Within HSE06, a C vacancy near the interface of SiO2 on the polar faces of 4H-SiC (model 3) (6.4 Å into the 4H-SiC from interface 1, the Si face, (0001), of 4H-SiC against SiO2, at a site bonded to 4 Si) (remark: one site in one model; shallow levels aren't counted) is found to have an equilibrium defect charge at EF − EV = 0, referenced to the 4H-SiC valence band of 2 e and an equilibrium charge state at EF = EC in 4H-SiC of -2 e.